compound & space group & case & theory & remark & result \\
\hline
amorphous Al$_2$O$_3$ with 7.2 OH/nm² & - & butylsilane adsorbed, A = 1.11 nm² per cell & transition-state theory on ωB97M-V//r²SCAN+rVV10 & not checked against measurements; includes a surface proton's move; one patch of a glass that a learned potential made; the slab has a lower form & Arrhenius activation energy of molecular desorption at 250 °C 0.77 eV; log10(k$_{des}$/s⁻¹) for molecular desorption at 150 °C 8.5; log10(k$_{des}$/s⁻¹) for molecular desorption at 250 °C 10.2; log10(k$_{des}$/s⁻¹) for molecular desorption at 350 °C 11.4; log10(k$_{des}$/s⁻¹) for molecular desorption at 450 °C 12.2 \\
ferroelectric orthorhombic HfO$_2$ & - & missing Hf atom, spin-polarized, total moment 1 μB at charge state -3 and 0 μB at charge state -4, not the lowest-energy structure but a metastable one at charge state -4 & DD-r²SCAN & one charge is never the lowest (negative U); such values missed their lab check & energy released on relaxing charge state -3 from the equilibrium geometry of charge state -4 to its own 1.55 eV; Huang–Rhys factor on the q = -3 potential energy surface, starting from the q = -4 structure 47; energy of the effective phonon mode at charge -3, 1D configuration coordinate for the -3/-4 transition 29 meV; energy released on relaxing charge state -4 from the equilibrium geometry of charge state -3 to its own 1.72 eV; Huang–Rhys factor on the q = -4 potential energy surface, starting from the q = -3 structure 50; energy of the effective phonon mode at charge -4, 1D configuration coordinate for the -3/-4 transition 31 meV \\
fluorine-doped penta-PdSe$_2$ monolayer, fluorine on the selenium site, free-standing & - & - & dielectric-dependent range-separated hybrid r²SCAN & a charge is only barely stable; such values missed their lab check & donor level (+/0) above E$_v$ 0.07 eV; donor level (+/0) below E$_c$ 2.74 eV; (+1/0) charge transition level relative to the vacuum level -6.23 eV \\
cubic Rh & Fm$\bar{3}$m & coherent twin interface on the (111) plane, 2% biaxial compressive strain in the plane & RPBE on r²SCAN geometries & not checked against measurements & fault energy per unit area 100 mJ/m² \\